Computed values

a 5-atom Pt cluster on Mo(110), lowest form found, unreacted with the surface; RPBE (remark: the same calculation in r2SCAN+rVV10 missed its lab check); energy gain per atom on clustering of isolated adatoms (positive if clustering is favorable): 0.08 eV; adatom detachment energy (one atom, final state an isolated adatom): 0.19 eV; formation energy per metal atom (reference: bulk metal): -0.94 eV; cohesive energy per atom of the adsorbed cluster, including its bonding to the surface, vs. free atoms (positive = bound): 5.77 eV; binding energy relative to separate adsorbed clusters of 3 and 2 atoms (positive if bound): 0.36 eV
hydroxylated (001) face of monoclinic-phase HfO2 bearing 7.6 bridging OH groups per square nanometer, Cl atom (in ClMoO2; bonded to Mo; accepting an H bond from O) of the adsorbed product of the step O-H* + MoO2Cl2 → O-MoO2Cl* + HCl, coverage 0.95 per nm²; r2SCAN on r2SCAN+rVV10 geometries (remark: the product may have lower forms); ground-state q_Bader(Cl): -0.57 e; atoms-in-molecules (AIM) charge on Cl with the core vacancy present and its charge counted: 0.08 e; Bader electrons gained by the adsorbate upon core-hole creation (overestimates the charge transfer): 0.26
OH-terminated a-MoO3 (4.1 OH/nm²) as a model for molybdenum native oxide, reaction O-H* + Hf(NMe2)4 → O-Hf(NMe2)3* + HNMe2 (Hf(NMe2)4 = tetrakis(dimethylamido)hafnium) at a full inhibitor layer of (dimethylamino)trimethylsilane (bound by SiMe3(NMe2) + H* → SiC3H9* + C2H7N; 2.7 per nm²), less one molecule per cell,, 1.46 nm² cell, gas at 10 Pa; transition-state theory on r2SCAN+rVV10 (remark: not checked against measurements; from a constrained structure, not a true saddle; one patch of a glass that a learned potential made; the true top may be higher; with estimated vibrations); Arrhenius activation energy Ea with the adsorbed state as initial state, T = 250 °C: 0.65 eV; lg(A/s⁻¹) for the forward reaction of the adsorbed reactant, T = 250 °C: 12.6; log10 of the surface reaction rate constant relative to the adsorbed state, k in s⁻¹, T = 250 °C: 6.4; common logarithm of the rate coefficient for the reverse process (per second) at 250 °C: 5.0; log10 of the reaction probability per surface collision at 250 °C: -0.2
amorphous oxide with a metal composition of In:Ga:Zn = 1:3:6, O atom (bonded to 2 Ga and 2 Zn; 3.13 Å from the defect) at an O vacancy (charge 0; the missing O was bonded to 1 Ga and 3 Zn; nearest metals Zn at 2.1 Å, Zn at 2.1 Å, Zn at 2.5 Å, Ga at 2.6 Å and Ga at 3.1 Å); LAK on r2SCAN geometries (remark: such values missed their lab check; a learned potential made the glass); ¹⁷O C_Q: 1.93 MHz
amorphous SiO2 with 4.1 OH/nm², reaction Ru(tmm)(CO)3 → Ru(tmm)(CO)2* + CO (Ru(tmm)(CO)3 = tricarbonyl(trimethylenemethane)ruthenium) at a full inhibitor layer of 2,2,6,6-tetramethyl-3,5-heptanedione (enol) (bound by Hthd + OH* → C11H19O2* + H2O; 1.4 per nm²), 1.45 nm² cell, gas at 10 Pa; transition-state theory on ωB97M-V//r2SCAN+rVV10 (remark: not checked against measurements; an unconfirmed saddle; one patch of a glass that a learned potential made; the reference layer relaxed to a lower form; the slab has a lower form; with estimated vibrations); Arrhenius activation energy Ea with the adsorbed state as initial state, T = 250 °C: 1.83 eV; log10 of the surface reaction rate constant relative to the adsorbed state, k in s⁻¹, T = 250 °C: -5.7; common logarithm of the rate coefficient for the reverse process (per second) at 250 °C: 7.2; log10 of the reaction probability per surface collision at 250 °C: -18.6
isolated neutral Co–Ta atom pair, lowest electronic state found, head-on collision, by centre-of-mass energy; scalar-relativistic MP2 (remark: not checked against measurements; lacks spin-orbit coupling, which matters here; far from CCSD(T), as second order isn't enough); closest-approach distance at 1 eV: 1.479 Å; closest-approach distance at 3 eV: 1.444 Å; closest-approach distance at 10 eV: 1.358 Å; closest-approach distance at 30 eV: 1.228 Å
wurtzite AlN co-doped with Ca (16.7% of cation sites) and Si (16.7% of cation sites), (0001) film at +2% biaxial strain, one quasi-random Al32Ca8Si8N48 cell; r2SCAN+rVV10; cell volume divided by the number of cation sites: 22.82 Å^3; ratio of the c to the a lattice parameter: 1.543; average internal parameter u: 0.3891; mean in-plane stress (tensile positive): 6.9 GPa
gas-phase dissociation SiH3(nPr)⁺ → SiH3 + nPr⁺ (rearranged); ωB97M-V//ωB97X-D3(BJ) (remark: not checked against measurements); D(0 K): 1.10 eV
bare Ru(0001) slab, bis(ethylcyclopentadienyl)ruthenium adsorbed, 1.01 nm² cell; r2SCAN+rVV10 (remark: crowded by its periodic images; the adsorbed molecule has a nearly broken bond); E_ads of the molecule (negative = bound): -2.63 eV
amorphous InGaZnO4 with 6.9 OH per nm², Ga atom (bonded to 3 C, and to O of the surface) of intact adsorbed GaMe3, coverage 0.86 per nm²; PBEsol ΔSCF on r2SCAN+rVV10 geometries (remark: not checked against measurements; one small patch, and a learned potential made the glass; the surface is metastable, as it has a lower form; at best metastable, as a reacted form is lower); Ga 2p3/2 binding energy shift relative to Ga bonded to 3 C in gas-phase trimethylgallium: -2.15 eV
one Ta atom replacing one Si atom 4.4 Å under the Si-terminated (112) face of MoSi2 in its tetragonal form; r2SCAN+rVV10 on rescaled rev-vdW-DF2 geometries (remark: the same calculation in rev-vdW-DF2 missed its lab check on pure metals); substitutional formation energy E_form (Ta supplied by solid tantalum, Si removed to solid silicon): 1.68 eV
S-covered Ni(100) at a coverage of 4.2 S atoms/nm², starting from the clean surface, reaction 1/2 S2(g) → S(surface), 0.96 nm² cell; rev-vdW-DF2//r2SCAN+rVV10 (remark: r2SCAN+rVV10 missed its lab check; its electronic state is in doubt); ΔEr averaged over coverage from 0 to this value: -3.55 eV; average reaction energy from 1.0 per nm² to this coverage: -3.54 eV
Cl⁻ formation from gaseous ZrOCl by electron-induced ion-pair dissociation, leaving ZrO⁺; r2SCAN-D4//ωB97X-D3(BJ) (remark: not checked against measurements); thermochemical threshold at 0 K: 8.16 eV
aqueous reaction between H3PO4 and Si(OH)3-F that breaks the Si–F bond, 3 further explicit waters, etchant at 1 mol/L, an alternative to the lowest path found, associative path; ωB97M-V/SMD//B3LYP-D4 (remark: this method missed its lab check); Gibbs free energy of activation ΔG‡ at 25 °C for the greatest climb from the reactants or any previously reached minimum: 77.9 kJ mol⁻¹
gas-phase ion-pair formation e⁻ + AlMe3(NH3) → AlMe3⁻ + NH3⁺ + e⁻; r2SCAN-D4//ωB97X-D3(BJ) (remark: not checked against measurements); thermochemical threshold at 0 K: 10.88 eV
(110) surface of fluorite AuAl2 with one O adatom per cell, 153 Å² surface cell; PBEsol + Boltzmann transport (remark: the same calculation in r2SCAN missed its lab check on pure metals; the bare face reconstructs in this cell); non-specularity 1 − p of electron scattering (0 if specular): 0.455; excess resistivity × film thickness per surface, thick-film limit, mean over current directions: 7.99 μΩ cm nm; resistivity size-effect coefficient per surface, Δρ × t, thick-film limit, transport along [1-10]: 7.13 μΩ cm nm; resistivity size-effect coefficient per surface, Δρ × t, thick-film limit, transport along [001]: 8.82 μΩ cm nm; per-defect diffuse scattering cross section: 25.5 Å²; Δ(ρt) relative to the clean surface, per defect per nm²: 4.48 μΩ cm nm
SiH4 adsorbed at a hydroxylated β-Ga2O3(010) surface with 5.8 singly coordinated and 5.8 bridging OH per nm², coverage 0.73 per nm², intact; ωB97M-V//r2SCAN+rVV10 (remark: not checked against measurements); electronic adsorption energy ΔE_ads, exothermic negative: -0.37 eV
V_O + H near the interface of a-HfO2 on a-In3GaZn2O8, 2.0 Å into the amorphous HfO2 from interface 1; r2SCAN (remark: one site in one model; a lower structure may be missing; the passivant doesn't stay bonded at the defect; its depth differs with its charge; not checked against measurements); H binding energy with EF at the valence band edge of a-In3GaZn2O8 (free-atom reference, positive = bound): 3.96 eV; binding energy Eb referenced to an isolated H atom, positive for a bound state, for the Fermi level at the middle of the amorphous In3GaZn2O8 band gap: 3.37 eV; binding energy of H relative to a free H atom (positive if bound), Fermi level at the CBM of amorphous In3GaZn2O8: 2.78 eV
single Si adatom on clean AlN(10-10); r2SCAN+rVV10; distance to the closest N atom at the energetically most favorable site: 2.04 Å; adatom height at the lowest-energy site, relative to the outermost atom of the clean surface: 1.46 Å; Bader charge in the ground-state adsorption site: 0.39 e; absolute Hirshfeld spin moment of the adatom at its most stable site: 0.00 Bohr magnetons
F_Te point defect in suspended monolayer 2H-WTe2; HSE06 (remark: such values missed their lab check); transition level ε(+/0) measured from the VBM: 0.60 eV; donor ionization energy (+/0): 0.93 eV; ε(+1/0) − E_vac: -4.40 eV; acceptor ionization energy (0/-): 1.38 eV; transition level ε(0/-) measured down from the CBM: 0.15 eV; ε(0/-1) − E_vac: -3.62 eV
gas-phase dissociative electron attachment e⁻ + SnMe3(dmp) → SnMe2(dmp)⁻ (rearranged) + CH3, dmp: 3-dimethylaminopropyl; B2GP-PLYP-D3(BJ)//ωB97X-D3(BJ) (remark: not checked against measurements); thermochemical threshold at 0 K: 1.34 eV
disilicon dinitride oxide in Cmc21, Zn_Si defect, charge -1, spin 1/2, about C1 symmetry, nucleus: N with 2 Si at 1.73 Å and 1 Zn at 2.03 Å, with the most spin; r2SCAN on HSE06 geometries (remark: in a test radical the isotropic part was over 25% off the all-electron value); isotropic hyperfine parameter A_iso of ¹⁴N: 45.2 MHz; dipolar hyperfine coupling T of ¹⁴N (A∥ = A_iso + 2T): 34.2 MHz
H-covered Si(110) surface, apart from the reacting sites, reaction SnCl2(g) → SnCl2* (addition to dangling bonds; the Sn atom bridges the two sites) at two bonded surface atoms (bare Si and bare Si), 1.25 nm² cell; HSE06-D3(BJ)//r2SCAN+rVV10 with a ωB97M-V cluster correction (remark: r2SCAN+rVV10 missed its lab check on barriers; a barrierless path may exist; a lower path may exist); activation energy with respect to the adsorbed reactant: 0.20 eV; saddle-point energy relative to the separated reactants: -0.80 eV; reverse barrier: 0.30 eV
tetragonal STO, V_Sr defect, charge -1, spin 1/2, about C1 symmetry, nucleus: Sr with 12 O at 2.55 to 3.03 Å, 3.03 Å from the atom with the most spin; DD-PBE0 on HSE06 geometries (remark: this charge is never the stable one; some of the distortion may be the host's own); ⁸⁷Sr quadrupole coupling e²Qq/h: 5.13 MHz; net spin within the atom's Voronoi cell: -0.002 electrons
amorphous oxide with a metal composition of In:Ga:Zn = 2:1:2, O atom (neighbours Zn at 1.93 Å (which has 4 O), In at 2.09 Å (5 O), In at 2.14 Å (6 O); 2.01 Å from the defect) at an O vacancy (charge +2; the missing O was bonded to 2 In and 2 Zn; nearest metals Zn at 1.8 Å, In at 2.3 Å, Zn at 2.9 Å, In at 2.9 Å and Zn at 3.2 Å); r2SCAN (remark: not checked against measurements; a learned potential made the glass; without the cell's charged background, about 0.2 eV higher per unit of positive charge; with the core hole its sign may differ); ΔEB(O 1s, initial state) with respect to the pristine-film O average: -0.09 eV; initial-state chemical shift of the O 1s XPS binding energy from the same atom's defect-free value: 0.46 eV
stack of α-In2Se3-type In2S3 (fourfold side down), α-In2Se3-type In2S3 (fourfold side down) and α-In2Se3-type In2S3 (fourfold side up) (bottom to top) in AbBcA BaAcB AcBbA stacking, sites lettered from the bottom, anions in capitals; optB86b-vdW (remark: not checked against measurements; rough, as the gap is nearly or fully closed); areal binding energy per interlayer interface: 19.93 meV Å⁻²; electrostatic potential step Δφ across the slab (vacuum above minus below): -1033.3 mV; out-of-plane 2D polarisation (positive upwards): -9.149 pC/m
elementary step CH3C(CH2)NC(CH3)NC(CH3)CH3* → CH3C(CH2)NC(CH3)NC(CH2)CH3* + H* on the Ni-terminated (100) surface of δ-Ni2Si (axes b < a < c); harmonic transition-state theory on optB88-vdW//rev-vdW-DF2 (remark: the same calculation in rev-vdW-DF2 missed its lab check on barriers); log10 of the forward rate constant in s⁻¹ at 200 °C: 8.5; log10 of the forward rate constant in s⁻¹ at 300 °C: 9.3; log10 of the forward rate constant in s⁻¹ at 400 °C: 9.9; log10 of the reverse reaction rate per site in s⁻¹ at unit coverages and 300 °C: 6.8; base-10 logarithm of the reactive sticking coefficient at 300 °C: 0.0
P2 surface species on an WSi2(112) slab (tetragonal, Si-terminated); r2SCAN+rVV10//rev-vdW-DF2 (remark: the same calculation in rev-vdW-DF2 missed its lab check; the surface itself rearranges); ΔEf [PH3(g)/H2(g) reference]: -2.05 eV
4H-SiC(0001) surface with one OH group bonded to each topmost Si, reaction O-H* + MoCl5 → O-MoCl4* + HCl, 0.98 nm² cell, gas at 10 Pa; transition-state theory on HSE06-D3(BJ)//r2SCAN+rVV10 (remark: r2SCAN+rVV10 missed its lab check on sticking probabilities; a higher saddle may lie on the way; on the hexagonally stacked one of this polytype's two terraces); base-10 logarithm of the per-site net rate in s⁻¹ at 150 °C, assuming no competing reactions: -2.9; base-10 logarithm of the per-site net rate in s⁻¹ at 250 °C, assuming no competing reactions: -2.8; base-10 logarithm of the per-site net rate in s⁻¹ at 350 °C, assuming no competing reactions: -2.7; base-10 logarithm of the per-site net rate in s⁻¹ at 450 °C, assuming no competing reactions: -2.6
gas-phase abstraction Rh(Me-amd)(CO)2 + H → Rh(CH3NC(CH3)NCH2)(CO)2 + H2, Me-amd: N,N'-dimethylacetamidinate; ωB97M-V//ωB97X-D3(BJ); Eckart transmission coefficient for the highest-energy transition state at 100 °C: 2.5; Eckart transmission coefficient for the highest-energy transition state at 200 °C: 1.8; Eckart transmission coefficient for the highest-energy transition state at 300 °C: 1.5; Eckart transmission coefficient for the highest-energy transition state at 400 °C: 1.3
Lu-doped antipolar orthorhombic Pbca HfO2 with 6.25% Lu on the cation sites and 1.56% charge-compensating O vacancies on the O sites, stress-free, one quasi-random Hf30Lu2O63 cell; HSE06 on r2SCAN+rVV10 geometries (remark: not checked against measurements); calculated E_gap (counting any defect levels): 5.0 eV
gaseous TaS2⁻, singlet, anion of: tantalum disulfide; ωB97X-D3(BJ); harmonic vibrational frequency of mode 1 of 3 (ascending order): 119 cm-1; harmonic vibrational frequency of mode 2 of 3 (ascending order): 504 cm-1; harmonic vibrational frequency of mode 3 of 3 (ascending order): 514 cm-1